RPBE ΔSCF on r2SCAN+rVV10 geometries run on Ru(0001) with a quarter monolayer of atomic oxygen adsorbed at hcp hollows in a (2×2) arrangement, surface Ru atom (bonded to 9 Ru, and to O of the adsorbate; 1.2 Å below the adsorbate-free surface's top heavy atom) beside intact adsorbed SOCl2, θ = 0.99 nm⁻² (remark: at best metastable, as a reacted form is lower) finished: EB(Ru 3d5/2) (EF = 0, calibrated to one experimental line) = 279.70 eV, Ru 3d5/2 chemical shift referenced to the substrate's own Ru 3d5/2 line = -0.30 eV
PBEsol ΔSCF on r2SCAN+rVV10 geometries run on Cl-terminated Si0.5Ge0.5(100)-(2×1) (one Cl per dimer atom), Ru atom (bonded to 4 O) of intact adsorbed RuO4, θ = 0.82 nm⁻² (remark: its lab check passed, but had no case like this; one random arrangement of the alloy; its calibration, in a metal, may not carry over; at best metastable, as a reacted form is lower; a bond of the surface opens; less sure, as electrons probably drifted into a level that the hole pulls down; functionals disagree widely; less sure for a transition metal in a compound) finished: Ru 3d5/2 core-level binding energy (CLBE, from the surface's pre-adsorption vacuum level, aligned to one measured peak) = 289.10 eV
HSE06 ΔSCF on r2SCAN+rVV10 geometries run on clean Ge(100)-p(2×2) surface with asymmetric dimers, Ru atom (bonded to 7 C, and to 3 Ge of the surface) of intact adsorbed Ru(EtCp)2, θ = 0.78 nm⁻² (remark: its lab check passed, but had no case like this; partly dissociated, with a bond stretched by over 18%; its calibration, in a metal, may not carry over; less sure for a transition metal in a compound) finished: Ru 3d5/2 core-level binding energy (CLBE, from the surface's pre-adsorption vacuum level, aligned to one measured peak) = 285.16 eV
r2SCAN ΔSCF on r2SCAN+rVV10 geometries run on (111) face of TiN with NH filling all positions of the missing next nitrogen layer, Ru atom (bonded to 4 O) of intact adsorbed RuO4, θ = 1.08 nm⁻² (remark: its lab check passed, but had no case like this; an idealized termination; its calibration, in a metal, may not carry over; a bond of the surface opens; less sure for a transition metal in a compound) finished: EB(Ru 3d5/2) (EF = 0, calibrated to one experimental line) = 282.82 eV